At the r²SCAN+rVV10 level, the 180° domain wall on (100) in polar orthorhombic (Pca21) HfO2 (with the tetragonal pattern kept and the polar layers in register, at -1% biaxial strain across the polar axis) (remark: not checked against measurements) shows a domain wall energy of 300.6 mJ/m², an Em of the whole wall for one step, with O retained in its cation tetrahedron of 99.7 mJ/m², a polarization discontinuity across the wall, O retained in its cation tetrahedron of 114.3 μC/cm2 and a domain-wall expansion (wall-normal) of 1 pm.

According to r²SCAN+rVV10, the 180° domain wall on the (112̄0) plane in wurtzite GaP (the armchair inversion boundary, at +3% biaxial strain across the polar axis) (remark: not checked against measurements) has a domain wall energy of 248.8 mJ/m², a DW migration barrier (whole wall, one step) of 262.5 mJ/m², a depinning field for rigid motion of the whole domain wall at 0 K of 29 MV/cm and a domain-to-domain polarization change, ΔP of 179.7 μC/cm2.